Computed values

Compound; Symmetry; Case; Functional; Remark; Result
Ru(EtCp)2 adsorbed on bare Ni(111); -; coverage 1.20 × 10¹⁴ cm⁻², molecular state; vdW-DF2; partly dissociated, with a bond stretched by over 18%; d_min(Ru_ads-Ni_surf) 2.60 Å
SiGe (F-43m) with C replacing 1.56% of the Ge atoms (3.7×10²⁰ cm⁻³); -; ordered alloy, neutral dopants in a periodic supercell, undoped r2SCAN lattice parameters, without SOC; r2SCAN; "the same calculation in HSE06 missed its lab check; other states lie between the host-like edges"; computed doping-induced change in the separation of the host-like conduction and valence band edges -0.020 eV
a Ge dangling bond (backed by two Si and one Ge) near the interface of SiO2 on relaxed Si0.25Ge0.75(001); -; 0.9 Å into the Si0.25Ge0.75 from interface 1, total charge +1, reaction: Ge-H + H on an anion → bare Ge + H2; r2SCAN; "one path at one site in one model; the reactants have a lower arrangement; only H's modes are counted; the same calculation in HSE06 missed its lab check"; "change in forward barrier height due to zero-point energy, for hydrogen -0.127 eV; ΔE_ZPE‡ (forward, D) -0.090 eV; zero-point contribution to the barrier of the back reaction with hydrogen 0.018 eV; zero-point energy correction to the reverse barrier for deuterium 0.013 eV; ZPE correction to the reaction energy (H) -0.145 eV; ΔZPE of reaction for D -0.102 eV"
*BF3 → *BF2 + *F over Mo(111); -; -; optB88-vdW//rev-vdW-DF2; not checked against measurements; ΔE_rxn (species adsorbed separately) 0.18 eV
a free-standing (101) film of 8 cation layers cut from polar orthorhombic (Pca21) HfO2; -; polar axis c, with 1 H2O taken up on each face per 36 Å² cell; PBEsol on r²SCAN+rVV10 geometries; "not checked against measurements; it may have no barrier to the lower form; sensitive to the arrangement of H; only metastable"; vacuum level step across the film (positive-polarization side minus negative-polarization side) -2.05 eV
4H-SiC(0001) with 1 ML of OH atop Si, after OH-to-Cl exchange at 1.0 sites per nm²; -; removal of one surface atom as SiCl(g), in-plane supercell area: 0.98 nm2; HSE06//r²SCAN+rVV10; "not checked against measurements; an upper bound; on the hexagonally stacked one of this polytype's two terraces; the starting surface has a lower form"; energy cost of removal at the easiest site found, with any ligands abstracted from the surface 9.10 eV
gaseous WO2F; -; name: fluorodioxotungsten; binary-encounter-Bethe (BEB) theory on Hartree-Fock orbitals with an ωB97M-V threshold; "not checked against measurements; Hartree-Fock's electronic state may differ from DFT's"; "σ_max (total electron-impact ionization) 7.17 Å²; peak position of the electron-impact ionization cross section 102 eV"
freestanding ZrO2 membrane with (101) faces and 5 cation layers, derived from the tetragonal P42/nmc polymorph; -; top and bottom surfaces each with 5 H2O added per 45 Å², Miller indices of the 3.6 × 3.6 × 5.2 Å cell; r²SCAN+rVV10; "not checked against measurements; some molecules are loosely bound and turn easily; sensitive to the arrangement of H"; "mean M–(μ_3-O) bond distance on the face with the lower vacuum energy level 2.09 Å; mean Bader (AIM) charge per O atom bonded to 3 cations at the face whose vacuum level lies lower -1.29 e; mean M–(μ_4-O) bond distance on the face with the lower vacuum energy level 2.25 Å; mean Bader (AIM) charge per O atom bonded to 4 cations at the face whose vacuum level lies lower -1.33 e; ⟨d(OH–cation)⟩ for OH bound to 1 cation (lower-vacuum-level surface) 2.13 Å; mean q_Bader of OH bound to 1 cation (face with lower E_vac) -0.70 e"
polar orthorhombic (Pca21) ZrO2 with Nd on 6.25% of the cation sites and compensating vacancies on 1.56% of the O sites; -; (001) film at +2% biaxial strain, one quasi-random Zr30Nd2O63 cell, single domain, axis 1 the long one and 3 along the polarization as counted from fluorite; LDA; not checked against measurements; "elastic constant C11 290 GPa; elastic constant C22 348 GPa; elastic constant C33 322 GPa; elastic constant C23 111 GPa; elastic constant C13 95 GPa; elastic constant C12 101 GPa"
amorphous Al2O3 with a surface OH density of 7.2 nm⁻²; -; "surface Al atom (bonded to 4 O, and to Cl of the adsorbate; 1.5 Å below the adsorbate-free surface's top heavy atom) beside reacted SiHCl3 (split into Cl2H2OSi (with OH from the slab, with no bond to the surface) and Cl (on Al)), θ = 0.90 nm⁻²"; PBEsol ΔSCF on r²SCAN+rVV10 geometries; "its lab check passed, but had no case like this; one small patch, and a learned potential made the glass; the surface is metastable, as it has a lower form; its calibration, in a metal, may not carry over; other products may be lower"; binding energy E_b of the aluminum 2p3/2 level with respect to the vacuum level of the surface without adsorbates (calibrated to one measured line) 79.04 eV
B-doped wurtzite AlN with B on 25% of cation sites; -; no applied stress, one SQS realization with cell contents Al36B12N48, uniformly poled (one domain); LDA; not checked against measurements; "piezoelectric stress constant e33 1.16 C/m2; piezoelectric stress constant e31 -0.93 C/m2; piezoelectric stress constant e15 -0.25 C/m2; e31,eff of a substrate-clamped thin film -1.29 C/m2"
amorphous In-Zn-O with In:Zn = 2:1; -; "Zn atom (neighbours O at 1.96, 2.04, 2.06, 2.11 and 2.11 Å; nearest metal In at 2.98 Å; 4.32 Å from the defect) at an O vacancy holding two H (charge +1; as two H on metals; the missing O was bonded to 2 In and 2 Zn; nearest metals Zn at 2.1 Å, In at 2.3 Å, In at 2.5 Å, In at 3.0 Å and Zn at 3.3 Å)"; HSE06 on r²SCAN geometries; "a learned potential made the glass; the structure isn't a minimum in HSE06; the isotropic part lacks core polarization; this form is never the stable one in HSE06"; "isotropic part of the ⁶⁷Zn hyperfine interaction -2.0 MHz; principal value of A(⁶⁷Zn) with the smallest magnitude -1.7 MHz; intermediate-magnitude principal value of the ⁶⁷Zn hyperfine tensor -2.0 MHz; largest-magnitude principal value of the ⁶⁷Zn hyperfine tensor -2.2 MHz"
reaction Ti(N(CH3)2)2(NH3)* → Ti(N(CH3)2)2(NH2)* + H* on N/Ti-terminated TiN(100); -; -; rev-vdW-DF2; "this method missed its lab check; the barrier may be too low, as DFT didn't follow the whole path"; activation barrier relative to the adsorbed reactant 0.44 eV
gas-phase Si(SiH3)3⁺ production via e⁻ + Si5H12 → Si(SiH3)3⁺ + SiH3 + 2e⁻; -; -; r²SCAN-D4//ωB97X-D3(BJ); not checked against measurements; 0 K thermochemical threshold energy 10.30 eV
amorphous SiO2 with 4.1 OH per nm²; -; "etch step (*O)Si(OH)3 + H2O(g) → *OH + Si(OH)4(g) (H2O breaking the last Si-O back bond; once the site has reacted with 1 H2O), at a site where one Si atom starts bonded to O at 1.61, O at 1.62, O at 1.63, O at 1.64 Å, 1.45 nm² cell"; rev-vdW-DF2//r²SCAN+rVV10; "not checked against measurements; one patch of a glass that a learned potential made; one site of one small amorphous model; the surface is metastable, as it has a lower form"; "adsorption energy of the reactant in the initial state, negative when bound -0.74 eV; ΔE (separated reactants → separated products) 0.75 eV; overall reaction energy at the most favorable site found, separated reactants to separated products 0.61 eV; reaction energy from the separated reactants to the adsorbed products, before desorption -0.46 eV; E_des of the gaseous product 1.21 eV"
reaction Ru(EtCp)(dmpd)* → Ru(cyclo[C(CHCH3)CHCHCHCH])(dmpd)* + H* on Ru(0001) precovered with 0.6 dmpd per nm²; -; 1.59 nm² cell, dmpd: 2,4-dimethylpentadienyl; harmonic transition-state theory on optB88-vdW//rev-vdW-DF2; "the same calculation in rev-vdW-DF2 missed its lab check on clean surfaces' barriers; may be too fast, as any rise to the separated fragments isn't counted"; "decadic logarithm of the forward rate coefficient in s⁻¹ at 200 °C 8.9; decadic logarithm of the forward rate coefficient in s⁻¹ at 300 °C 9.6; decadic logarithm of the forward rate coefficient in s⁻¹ at 400 °C 10.1"
Cu; Fm-3m; adsorbed atomic N on the (111) surface, unreconstructed, with the B step (close-packed, with a triangular microfacet), on the vicinal (332) surface with terraces 11.7 Å wide, one N per 7.6 Å of step, with N at the step, bonded to 1 Cu of the step's edge, 1 Cu of the terrace and 2 Cu of the step's foot; PBEsol; -; "Δz above the unrelaxed step-edge atoms -0.84 Å; signed horizontal distance from the ideal, unrelaxed step edge (downhill positive) 1.56 Å; d_min(N-Cu) 1.85 Å"
the reaction AlH3Cl* + Cu* → AlH2Cl* + CuH* on Al-terminated θ-CuAl2(001); -; -; harmonic transition-state theory on r²SCAN+rVV10//rev-vdW-DF2; "the same calculation in rev-vdW-DF2 missed its lab check on barriers; the saddle has no imaginary mode on a rigid slab"; lg(k_rev/s⁻¹) at 300 °C, site-normalised, unit coverages 10.3
the reaction CHCHCHCO* + O* → CCHCHCO* + OH* on Rh(111); -; -; harmonic transition-state theory on rev-vdW-DF2; this method missed its lab check on barriers; "log10 of the forward rate constant in s⁻¹ at 200 °C, per site at unit coverages 0.8; log10 of the forward rate constant in s⁻¹ at 300 °C, per site at unit coverages 3.0; log10 of the forward rate constant in s⁻¹ at 400 °C, per site at unit coverages 4.6; lg(k_rev/s⁻¹) at 300 °C, site-normalised, unit coverages 2.6"
amorphous In-Zn-O with In:Zn = 1:1; -; "In atom (bonded to 6 O; 2.85 Å from the defect) at interstitial H (charge -1; as H on metal; nearest metals In at 1.8 Å, In at 2.0 Å, In at 2.9 Å, In at 2.9 Å and In at 3.0 Å)"; r2SCAN; "such values missed their lab check, which had only other elements; a learned potential made the glass; usually not the lowest form at this charge"; "nuclear quadrupole interaction constant C_Q(¹¹⁵In) 253 MHz; quadrupolar asymmetry parameter η_Q 0.51"
gaseous Co(Me-amd)3; -; Me-amd: N,N'-dimethylacetamidinato; ωB97M-V//PBE0-D3(BJ); -; ground-state spin multiplicity 1
the gas-phase reaction AlCl2(NHiPr) → AlHCl2 + HN=CMe2; -; -; r²SCAN-D4//PBE0-D3(BJ); "not checked against measurements; the saddle lies below the separated products"; one-step activation enthalpy at 298 K 110.9 kJ/mol
a Ge dangling bond (backed by three O) near the interface of GeO2 on Ge(001); -; 3.7 Å into the amorphous GeO2 from interface 2, total charge 0, reaction: Ge• + NH3 → Ge-NH2 + H; r²SCAN+rVV10; "one path at one site in one model; the bonds that change differ from those named; an end point may not be fully relaxed; the end is hardly a minimum; the products have a lower arrangement; not checked against measurements"; reverse energy barrier 0.00 eV
Si-I; -; point defect Rh_i, charge 0, spin 1/2, about C2v symmetry, nucleus: Rh with 10 Si at 2.41 to 2.89 Å, part of the defect and with the most spin; DD-PBE0 on HSE06 geometries; "transition-metal guests' couplings missed their lab check; sensitive to the k-mesh; the orbital term is left out, and may be large"; "isotropic ¹⁰³Rh hyperfine coupling a 22.2 MHz; axial ¹⁰³Rh hyperfine coupling b (A∥ = a + 2b) 11.2 MHz"
bare (101) surface of anatase TiO2; -; ordered monolayer of the phosphonic acid C11H25O3P (R-PO(OH)2 → RPO3H* + H*, R = undecyl, H* on a surface anion), packing density 2.58 molecules/nm², 1 per supercell; r²SCAN+rVV10 on rev-vdW-DF2 geometries; not checked against measurements; ΔE_rxn per molecule (vs uncoated surface + gas, negative if favourable) -3.33 eV
gaseous Si(NSi2H6); -; name: (disilylamido)silicon; binary-encounter-Bethe (BEB) theory on Hartree-Fock orbitals with an ωB97M-V threshold; not checked against measurements; "σ_max (total electron-impact ionization) 13.7 Å²; peak position of the electron-impact ionization cross section 60 eV"
second transition state in the aqueous cleavage of the Si-N bond of SiF3-NHSiH3 (a cluster model of silicon nitride) by HF with acetic acid; -; "3 further explicit waters, etchant at 1 mol/L, its parts already together, associative path; at this point: 2 H transfers"; ωB97M-V/SMD//B3LYP-D4; -; "Wiberg bond order between the central Si and the leaving N 0.65; intrinsic atomic orbital partial charge on the central silicon atom 2.03 e; q_IAO(leaving N) -1.10 e"
Σ57 (445)[1-10] symmetric tilt grain boundary in CsCl-type IrAl; -; -; r2SCAN; -; radius of the largest empty sphere, measured to the nearest atom center 2.17 Å
amorphous InGaZnO4 of low density (5.24 g/cm³); -; O atom (bonded to 1 Ga and 2 Zn at 1.83 to 1.95 Å), defect-free, quenched sample 4; LAK on r²SCAN geometries; "such values missed their lab check; a learned potential made the glass"; ¹⁷O quadrupole coupling constant (C_Q) 4.57 MHz
wurtzite ZnO; P6_3mc; V_O–V_Zn complex, charge +2, spin 1, about Cs symmetry, nucleus: O with 4 Zn at 1.95 to 1.98 Å, 3.04 Å from the atom with the most spin, mean of 2 alike, the lower in isotropic coupling's size of 2 such; HSE06; -; "a_iso(¹⁷O) -1.85 MHz; ¹⁷O axial hyperfine parameter b with A∥ = a + 2b -2.85 MHz; ¹⁷O NQCC -0.65 MHz; electric field gradient asymmetry parameter 0.18; Voronoi spin population of the atom 0.030 electrons; integrated s spin density inside the atomic PAW sphere 0.001 electrons"
reaction Ti(C2H5)Br3(a) → Ti(C2H4)Br3(a) + H(a) on Al-terminated γ-TiAl(110); -; -; RPBE//rev-vdW-DF2; this method puts whole depositions too far uphill; ΔE_rxn (species adsorbed separately) 0.26 eV
(O2)_i in a-GaZnO (Ga:Zn = 1:2); -; site bordering a void, geometry at charge 0: spin-triplet O2, both O atoms without metal bonds; HISS; "a learned potential made the glass; not checked against measurements, and a related check on crystals missed; one site in one model"; (0/2-) level's depth below the conduction band minimum 1.06 eV